Calculated properties

[r2SCAN+rVV10] F-43m SiC(111)A on F-43m BP(111)B, fit 4: work of separation = 5.57 J m⁻², minimum atom–atom separation across the interface = 1.83 Å, interface dipole Δ = -1.21 eV
[r2SCAN+rVV10] Pbam PbZrO3(001) on P-4m2 InGaAs2(001) [zincblende (100)]: work of separation = 1.20 J m⁻², closest atomic contact across the interface = 1.88 Å, interface dipole Δ = -0.86 eV
[DFT (r2SCAN)] crystalline OsRu on amorphous HfO2 with 4.5 O/nm² between them (remark: a learned potential made the glass): work function of the separated electrode = 5.872 eV, unrelaxed work of separation = 1.814 J m⁻²
[dielectric-dependent PBE0] amorphous Be0.9Ti0.1O1.1/1L-WSe2 (remark: a learned potential made the glass; this method failed its lab check): theoretical forbidden gap width of the dielectric = 6.677 eV
[dielectric-dependent PBE0] amorphous Al0.8B0.2O1.5/AlGaAs2 (remark: a learned potential made the glass; this method failed its lab check): theoretical forbidden gap width of the dielectric = 7.682 eV
[r2SCAN+rVV10] P41212 Ti5Si4(001) grown on I-4 BPO4(100): closest atomic contact across the interface = 1.98 Å, interface dipole Δ = -1.93 eV
[r2SCAN with HSE06 band edges] HfSi in contact with c-BN(110) (remark: this method failed its lab check): n-type Schottky barrier height = 3.54 eV, p-type Schottky barrier height = 2.24 eV
[r2SCAN+rVV10] Cu(001) bonded to IrO2(100) (rutile structure): work of separation = 2.63 J m⁻², work of adhesion Wad (at most 2γ_metal) = 2.63 J m⁻², contact angle = 72 deg, metal–substrate distance = 1.50 Å
[r2SCAN+rVV10 with HSE06 band edges] Pn-3m Cu2O(110)/R-3m RbPrSe2(10-14) heterojunction (remark: 4f levels left out): band offset VBM(Cu2O) − VBM(RbPrSe2) = 0.23 eV, band offset CBM(Cu2O) − CBM(RbPrSe2) = -0.33 eV
[r2SCAN+rVV10] P-6m2 WN(0001) grown on Pnma BaI2(001): closest atomic contact across the interface = 2.83 Å, interface dipole Δ = 2.25 eV
[r2SCAN+rVV10 with HSE06 band edges] GaGeTe/In2Se3-oct van der Waals heterostructure (remark: unreliable, as it has next to no gap): band offset CBM(GaGeTe) − CBM(In2Se3-oct) = 1.092 eV
[r2SCAN+rVV10] PtSTe/ZrSSe van der Waals heterostructure (remark: unreliable, as it has next to no gap): interlayer binding energy = 15.01 meV/Å², d_int = 3.597 Å, interface dipole Δ = -0.299 eV
[hybrid DFT (HSE06)] P-4m2 Ga2AsP(112) [zincblende (110)]/P-4m2 AlInP2(112) [zincblende (110)] heterojunction, lattice match 2 (remark: not checked against measurements): band offset VBM(Ga2AsP) − VBM(AlInP2) = 0.41 eV, band offset CBM(Ga2AsP) − CBM(AlInP2) = -0.01 eV
[r2SCAN+rVV10 with HSE06 band edges] P63/m Sr3GaN3(0001)/R-3m YOF(0001) heterojunction: band offset VBM(Sr3GaN3) − VBM(YOF) = 3.29 eV, band offset CBM(Sr3GaN3) − CBM(YOF) = -1.95 eV
[r2SCAN+rVV10] P-6m2 MoP(10-11) on C2/m Al2O3(100): closest atomic contact across the interface = 2.44 Å, interface dipole Δ = 0.90 eV
[DFT (r2SCAN)] phosphorus replacing germanium or silicon at the interface of Ti5Si3(0001) on Si0.5Ge0.5(111), 0.63×10¹⁴ per cm² (remark: another sort of site lies lower; the contact is strongly strained; the reference site may not be converged; an idealized interface; this method failed its lab check): segregation energy from bulk Si0.5Ge0.5 = -1.98 eV, segregation energy from bulk Ti5Si3 = -0.74 eV